First-principles data

HSE06 run on rhombohedral indium gallium zinc oxide (ZnInGaO4) (R3m, rhombohedral), Bi at the Zn position finished: luminescence band width at 300 K for capture of an electron by the defect with charge +2 = 0.59 eV
r2SCAN+rVV10 run on isolated slab with 12 metal-atom layers built from bulk ferroelectric Pca21 Hf0.5Zr0.5O2 in the (011) orientation, polar axis c, Hf and Zr in alternate planes, 1×2 cell, with 1 × (O²⁻ added on the positive face and O²⁻ taken off on the negative face) per 75 Å² cell (remark: not checked against measurements) finished: film-center polar displacement along the bulk polar direction divided by the bulk polar displacement = 105 %, magnitude of the in-plane cation–anion polar displacement at the film center = 0.207 Å, u_cation − u_anion at the slab center, projected on the normal pointing to the positive face = 0.220 Å
rev-vdW-DF2//r2SCAN+rVV10 run on methylated a-SiO2 representing SiOCH, with surface densities of 2.8 nm⁻² for Si-CH3 and 1.4 nm⁻² for OH, trichloro(propyl)silane adsorbed, 1.45 nm² cell (remark: not checked against measurements; one patch of a glass that a learned potential made; the slab may have a lower form) finished: molecular adsorption energy (negative if bound) = -0.63 eV
PBEsol run on polar o-HfO2 with 12.5% of the cations replaced by Al, placed by filling adjacent cation planes normal to its b axis in turn, and 3.12% of the O sites vacant for compensation, stress-free, Hf28Al4O62 cell, uniform polarization reversal with the polar and spacer layers swapping roles (remark: not checked against measurements; includes an atom's hop to another site; another path to the same state is lower) finished: energy barrier for polarization reversal = 83.3 meV per formula unit
RPBE//r2SCAN+rVV10 run on MgCl2(10-14), reaction Mg* + 2 Cl* + CO(g) → Mg vacancy + MgCl2(CO)(g) at a top Mg atom (originally bonded to 5 Cl), 1.56 nm² cell (remark: not checked against measurements) finished: overall reaction energy per removed atom = 1.67 eV
LAK with a full core hole on r2SCAN geometries run on amorphous In-Ga oxide (In:Ga = 3:1), O atom (neighbours In at 2.18 Å (which has 5 O), In at 2.26 Å (6 O), In at 2.27 Å (5 O), In at 2.31 Å (6 O)), defect-free, quenched sample 2, 1 eV broadening, energy scale calibrated to ZnO's measured peak (remark: such values missed their lab check; a learned potential made the glass) finished: O K-edge onset energy (σ = 0.25 Mb) = 531.08 eV, O K-edge XAS centroid (528–548 eV) = 538.14 eV, energy position of peak 1 of 4 in the O K-edge X-ray absorption near-edge structure = 532.7 eV, E_peak (O K-edge XAS, 2nd of 4 peaks) = 536.7 eV, position of the 3rd of 4 oxygen K-edge X-ray absorption peaks = 544.3 eV, location of the 4th of 4 maxima in the O K-edge absorption cross-section = 547.0 eV
r2SCAN+rVV10 run on clean (0001) facet of Co, reaction Ru(tmm)(CO)3 → C7H5O3Ru* + H* (by C-H scission; Ru(tmm)(CO)3 = tricarbonyl(trimethylenemethane)ruthenium) at a full inhibitor layer of butanethiol (bound by BuSH → C4H9S* + ½ H2; 6.1 per nm²), less one molecule per cell,, 1.47 nm² cell finished: q_Bader of the reacting Co atom at the transition state = 0.09 e, q_Bader of the reacting C atom at the transition state = -0.41 e, q_Bader of the reacting H atom at the transition state = -0.10 e
rev-vdW-DF2//r2SCAN+rVV10 run on EtNH2 adsorbed on bare α-Al2O3(0001), coverage 0.73 per nm², intact finished: adsorption energy E_ads (negative = exothermic) = -1.98 eV
PBE0-D3(BJ)/SMD//B3LYP-D4 run on aqueous cleavage of the Si-N bond of SiF3-NHSiH3 (a cluster model of silicon nitride) by water (helped by acetic acid), 3 further explicit waters, etchant at 1 mol/L, associative path (remark: this method missed its lab check) finished: Gibbs free energy of the reactant complex relative to the separated reactants at 25 °C = 19.7 kJ mol⁻¹, free energy of intermediate 1 (adduct) at 25 °C with respect to the separated reactants = 5.1 kJ mol⁻¹, Gibbs free energy of the second intermediate (adduct) relative to the separated reactants at 25 °C = 7.1 kJ mol⁻¹, Gibbs energy ΔG of transition state 3 (involving 2 hydrogen transfers) at 25 °C referenced to the reactants at infinite separation = 16.3 kJ mol⁻¹, ΔG(INT3, adduct) vs. separated reactants at 25 °C = -13.3 kJ mol⁻¹, Gibbs free energy of the product complex relative to the separated reactants at 25 °C = -41.5 kJ mol⁻¹
r²SCAN run on amorphous In-Zn-O with In:Zn = 1:3, O atom (bonded to 1 In and 3 Zn; 2.73 Å from the defect) at interstitial H (charge -1; as H on metal; nearest metals Zn at 1.7 Å, Zn at 1.7 Å, Zn at 2.9 Å, In at 2.9 Å and Zn at 3.1 Å) (remark: not checked against measurements; a learned potential made the glass; usually not the lowest form at this charge; without the cell's charged background, about 0.2 eV higher per unit of positive charge; with the core hole its sign may differ) finished: O 1s binding energy shift in the initial-state approximation, relative to the O mean in the pristine film = 0.18 eV, initial-state O 1s core-level binding energy shift relative to the same atom in the defect-free structure = -0.03 eV
r2SCAN+rVV10 run on wurtzite GaN with 8.33% Lu on the cation sublattice, stress-free, one quasi-random Ga44Lu4N48 cell finished: density (ρ) = 6.569 g/cm3, ω_eff,⊥ of the polar phonons (⊥ c) = 544 1/cm, effective polar phonon frequency along c = 510 1/cm
PBE0-D3(BJ) run on the gas-phase reaction Al(CH3CH(CH2)CH3)2(N(CH3)2) → Al(CH3CH(CH2)CH2)(CH3CH(CH2)CH3) + HN(CH3)2 finished: imaginary frequency of the transition state (magnitude) = 1448 1/cm, d(C–H) at the transition state for the bond being cleaved = 1.476 Å, d(Al–N) at the transition state for the bond being cleaved = 1.933 Å, N-H bond length in the transition state (forming bond) = 1.31 Å
optB88-vdW//rev-vdW-DF2 run on surface decomposition of SiF3CH3* to SiF2CH3* + F* on the Si termination of CoSi2(111) (remark: the same calculation in rev-vdW-DF2 missed its lab check) finished: energy barrier for the surface reaction from the adsorbed initial state = 1.17 eV, E_TS − E(gas-phase reactant) = 0.81 eV
r2SCAN+rVV10//rev-vdW-DF2 run on MoO2(C2H5)I adsorbed on Mo(110) (remark: the same calculation in rev-vdW-DF2 missed its lab check) finished: formation energy relative to Mo(s), CH4(g), HI(g), H2O(g) and H2(g) = -3.96 eV
B2GP-PLYP-D3(BJ)//ωB97X-D3(BJ) run on dissociative attachment process e + AsFBr2 → F⁻ + AsBr2 in the gas phase (remark: not checked against measurements) finished: thermochemical threshold E_th(0 K) = 1.02 eV
HSE06 run on Si2N2O (Cmc21), Fe on Si's site, charge -2, spin 2, about C1 symmetry, nucleus: Si with 1 O at 1.56 Å and 3 N at 1.74 to 1.75 Å, 3.13 Å from the atom with the most spin (remark: the isotropic part lacks core polarization) finished: ²⁹Si isotropic hyperfine coupling constant = -5.51 MHz, anisotropic ²⁹Si hyperfine constant b (A∥ = a + 2b) = -0.59 MHz